Calculated properties

MgZnSe2 (P63mc), Sb substituting for Mg, 25% Sb / AM05 (remark: doubtful) / computed max. energy gap near E_F 0.274 eV
AsSbI₆ (R3, No. 146) / SevenNet-0+D3(BJ) (machine-learned potential) / average volume per atom 39 A^3/atom
Sn3ZnO4 (Pmm2) / rVV10 / formation energy from the elements -1.4 eV per atom
cubic Laves phase ZrNi₂, Fe_{Ni} center, 25% Fe / LAK / density of states within about 0.4 eV of the Fermi energy 0.878 states/eV per atom / spin polarisation in the vicinity of the Fermi level -6.13 % / total magnetic moment per cell 2.7 Bohr magnetons / largest atomic spin magnetic moment 2.817 Bohr magnetons
NaCrSe₂(112̄0) surface (R3̄m, No. 166), 7.6 Å film / LDA / largest atomic spin magnetic moment 3.072 Bohr magnetons
Sc₃In₅BAl₃N₁₂ (P31m, No. 157) / r²SCAN / m_e* 0.20 m0
Ag₂CoSn(1 0 0) surface (P4/nmm, No. 129), 4.1 Å film / PBE (remark: doubtful: it includes the strain energy of another functional's geometry) / surface formation energy 0.9 J/m^2
LiPd₄AgAl₂ (R3̄m, No. 166), Cd_{Al} center, 25% Cd / PBEsol (remark: doubtful) / density of states within about 0.4 eV of the Fermi energy 0.346 states/eV per atom
Rb₂PbCl₆ (rubidium hexachloroplumbate) (Fm3̄m, No. 225), Hᵢ[0] center, 36-atom cell, from the pure elements / PBEsol (remark: doubtful: the cell's symmetry or starting geometry may have kept it from a lower structure) / formation enthalpy 1.9 eV
FeCo2Pd2 (C2/m), (100) surface, 10.9 Å film / LDA / electron work function 5.0 eV
Li₂MgPb(0001) surface (P6₃/mmc, No. 194), 13.0 Å film / HSEsol / computed band-gap energy 0.0 eV
Al₃GaPAs₂Sb (Cm, No. 8) / PET-OMat-S (machine-learned potential) / average volume per atom 24 A^3/atom